crystal	symmetry	case	method	remark	result
excess Ag atom in non-crystalline MoN	-	relaxed from the largest voids, mean over sites	DFT-r2SCAN	this method missed its lab check; a learned potential made the glass; other atoms move most in some hops; single hops understate the barrier to diffusion	barrier of the easiest single hop 1.04 eV; solution energy at the easiest hop's saddle (against bulk Ag) 3.23 eV
SiH2Cl2 on an initially clean (110) surface of NiAl	-	coverage 1.08 per nm², intact	rev-vdW-DF2	the same calculation in r2SCAN+rVV10 missed its lab check; partly dissociated, with a bond stretched by over 18%	adsorption energy (negative if bound) -1.04 eV
reduced-density amorphous InGaZnO4 (ρ = 5.24 g cm⁻³)	-	Ga atom (bonded to 4 O; 3.52 Å from the defect) at an O vacancy holding one H (charge +1; as H on metal; the missing O was bonded to 1 In, 1 Ga and 1 Zn; nearest metals Ga at 1.6 Å, Zn at 2.1 Å, In at 2.5 Å, Zn at 3.0 Å and In at 3.6 Å)	LAK on r2SCAN geometries	such values missed their lab check; a learned potential made the glass	quadrupole coupling C_Q of ⁷¹Ga 11.0 MHz
4H-SiC(0001), with one H on each top Si atom	-	reaction Si-H* + MoO2Cl2 → Si-Cl* + MoHO2Cl, 0.98 nm² cell, gas at 10 Pa	transition-state theory on HSE06-D3(BJ)//r2SCAN+rVV10	r2SCAN+rVV10 missed its lab check on sticking probabilities; on the hexagonally stacked one of this polytype's two terraces; with estimated vibrations	log10 of the net rate per site in s⁻¹, ignoring competing reactions (150 °C) -13.2; log10 of the net rate per site in s⁻¹, ignoring competing reactions (250 °C) -10.8; log10 of the net rate per site in s⁻¹, ignoring competing reactions (350 °C) -9.2; log10 of the net rate per site in s⁻¹, ignoring competing reactions (450 °C) -8.0
non-crystalline GeS2	-	reaction Ge-S + H2O → Ge-OH + H-S of one molecule with one Ge-S bond, mean over 3 typical bonds	rev-vdW-DF2 on r2SCAN+rVV10 geometries	barely checked against measurements; a learned potential made the glass; probably about 0.2 eV too low, to judge by coupled cluster on molecules; a higher saddle may lie on the way; at some sites a higher saddle may lie on the way; at some sites it includes the molecule's move from another atom, where it may react more easily	activation barrier (from the molecule's lowest state beside the bond) 0.88 eV
alpha-Ge	-	Hf_Ge, neutral, Hf relaxed off the site, like an interstitial beside a vacancy, 1e20 defects/cm³	PBEsol (partly with r2SCAN force constants) + T-matrix and Boltzmann transport	the same calculation in r2SCAN missed its lab check; rough, as its electronic state depends on the k-points; the host's gap nearly or wholly closes in this functional; rough, as an atom is too loosely held to be harmonic; sensitive to a small gap between the defect's levels	reduction of the lattice thermal conductivity at 300 K 79 %; added thermal resistivity at 300 K 77 m K/kW
amorphous SiO2 with 4.1×10¹⁴ OH/cm²	-	reaction O-H* + IMe → O* and (IMe·H)* (IMe = 1,3-dimethylimidazol-2-ylidene), 1.45 nm² cell, gas at 10 Pa	transition-state theory on rev-vdW-DF2//r2SCAN+rVV10	this method missed its lab check on sticking probabilities; no saddle was found; one patch of a glass that a learned potential made; the product can fall back, so it assumes a further step that takes 1 s; the reference surface relaxed to a lower form; the slab has a lower form	log10 of the net rate per site in s⁻¹, ignoring competing reactions (150 °C) 4.4; log10 of the net rate per site in s⁻¹, ignoring competing reactions (250 °C) 4.4; log10 of the net rate per site in s⁻¹, ignoring competing reactions (350 °C) 3.2; log10 of the net rate per site in s⁻¹, ignoring competing reactions (450 °C) 0.9
gas-phase reaction GaHF2 → GaF2 + H	-	-	PBE0-D3(BJ)	-	Ga-H distance to the leaving ligand in the reactant 1.519 Å; total Wiberg-Mayer bond order to the leaving ligand 0.91; relaxed force constant of the bond that breaks 262 N/m; Bader charge on the leaving ligand in the reactant -0.28 e; electronic dissociation energy to unrelaxed fragments 337 kJ/mol
reaction Ru(EtCp)* + H* → Ru* + EtCpH* on Ru(10-11)	-	EtCpH: 1-ethylcyclopentadiene	rev-vdW-DF2	this method puts whole depositions too far uphill	reaction energy (each species adsorbed separately) 0.53 eV
monoclinic HfO2(-111) hydroxylated to 2.3 bridged and 2.3 terminal OH groups/nm²	-	surface O atom (bonded to Hf, and to Hf of the adsorbate; accepting an H bond from O; level with the adsorbate-free surface's top heavy atom) beside the adsorbed product of the step O-Hf(NMe2)3* + O3 → O-Hf(NMe2)2(NMeCH2-OOOH)* (earlier: Hf(NMe2)4 binds at O-H and loses NMe2 as HNMe2), coverage 0.76 per nm²	HSE06 ΔSCF on r2SCAN+rVV10 geometries	its lab check passed, but had no case like this; the product may have lower forms	core-level O 1s binding energy (from the vacuum level of the adsorbate-free surface, calibrated to one measured line) 534.74 eV; core-level O 1s binding-energy shift (relative to the substrate's own line) -0.46 eV
Rh	Fm-3m	aluminum diffusion via vacancies, on Rh's site, paired with a vacancy of Rh	RPBE on r2SCAN geometries	the same calculation in r2SCAN missed its lab check on differences between solutes	activation energy of diffusion with equilibrium vacancies 3.22 eV; activation energy of diffusion at a fixed vacancy concentration 1.46 eV
Si(100)-(2×1):H with one H per dimer atom	-	etch step (*Si)2(*SiH)SiH + I(g) → (*Si)2(*SiH)Si• + HI(g) (I• taking H), 1.18 nm² cell	HSE06-D3(BJ)//r2SCAN+rVV10	not checked against measurements; without the halogen atom's spin-orbit coupling	reaction energy (from the separated reactants to the separated products) 0.04 eV
oxygen vacancy in TiN(001)/a-Ta2O5/TiN(001) stack with oxygen content raised by 5.2 atoms per nm²	-	4.4 Å from the electrode's outer plane at interface 1, in the amorphous Ta2O5, at a site bonded to 2 Ta, 8.6×10¹³ per cm²	DFT-HSE06	one site in one model; includes another atom's leaving its site; includes a wider rearrangement of the stack; not checked against measurements	formation energy at the electrode's Fermi level (against O2 molecules) 3.93 eV; scavenging energy to move this site's O into the electrode (negative if favourable) (on an inner site of the electrode's N, which is pushed towards the interface or into it) 4.16 eV; scavenging energy to move this site's O into the electrode (negative if favourable) (in a vacancy of N that the electrode already has) -0.34 eV; energy to move this site's O to the nearer interface (negative if favourable) 2.84 eV
GeCl4 + Al(CH3)3 → GeCl3CH3 + Al(CH3)2Cl (gas-phase ligand exchange)	-	-	r2SCAN-D4//ωB97X-D3(BJ)	not checked against measurements	activation enthalpy at 298 K (from separated reactants, singlet path) 39.0 kJ/mol
Cu	Fm-3m	substitutional Ti-P pair (both on Cu sites), 108-site supercell, 2.52 Å apart, on lattice sites 2.53 Å apart, sharing 4 host neighbours	PBEsol on rescaled r2SCAN geometries	the same calculation in r2SCAN missed its lab check on indium's pairs in Cu and Ag	binding energy (positive if they attract) 0.270 eV
gaseous ReO3(OMe)	-	name: methoxotrioxorhenium	ωB97M-V//ωB97X-D3(BJ)	not checked against measurements; unsure, as CCSD(T) disagrees	vertical electron affinity 0.94 eV; anion vertical detachment energy 2.39 eV
the gas-phase reaction LaCp3(NMe3) → LaCp3 + NMe3	-	-	a collision-limit estimate on r2SCAN-D4//PBE0-D3(BJ)	not checked against measurements	log10 of an upper bound on the high-pressure rate constant in s⁻¹ (200 °C) 10.9; log10 of an upper bound on the high-pressure rate constant in s⁻¹ (300 °C) 12.3
hydroxylated wurtzite ZnO(0001) with 5.6 bridging OH per nm², after replacing 5.5 OH per nm² by Cl	-	1.08 nm² cell	r2SCAN+rVV10	from a provisional projection; the polar slab has an unscreened field	mean ICOHP of the intact back bonds to O before the modification (surface Zn bonded to 1 Cl of the added atoms) -1.97 eV; mean ICOHP of the intact back bonds to O after the modification (surface Zn bonded to 1 Cl of the added atoms) -2.00 eV
amorphous In-Ga-Zn oxide (In:Ga:Zn = 10:1:1)	-	O atom (bonded to 3 In and 1 Zn at 2.08 to 2.34 Å), defect-free, quenched sample 3	LAK on r2SCAN geometries	such values missed their lab check; a learned potential made the glass	quadrupole coupling C_Q of ¹⁷O 2.59 MHz
an extra Co atom in amorphous CaMgSi2O6	-	charge +2, mean over cells	DFT-r2SCAN	not checked against measurements; a learned potential made the glass	barrier to migrate 10 Å from its lowest site 2.23 eV
CH3NHCHCH2 on Co/Si-terminated CoSi(100)	-	-	detailed balance with unit sticking on optB88-vdW//rev-vdW-DF2	the same calculation in rev-vdW-DF2 missed its lab check on binding energies	log10 of the desorption rate constant in s⁻¹ (200 °C) 0.6; log10 of the desorption rate constant in s⁻¹ (300 °C) 3.7; log10 of the desorption rate constant in s⁻¹ (400 °C) 5.9
CuAl2	I4/mcm	Zr_Al	DFT-r2SCAN	not checked against measurements	solution energy (against bulk Zr and bulk Al) -0.72 eV
gas-phase dissociative ionization e⁻ + CpH → Cp + H⁺ + 2 e⁻	-	parent molecule: cyclopentadiene	CCSD(T)//ωB97X-D3(BJ)	-	thermochemical threshold energy at 0 K 17.09 eV
breakdown of B2 already adsorbed on mixed aluminum/iridium-terminated IrAl(110) into 2 adsorbed boron atoms	-	-	RPBE//rev-vdW-DF2	-	activation barrier from the adsorbed reactant 1.05 eV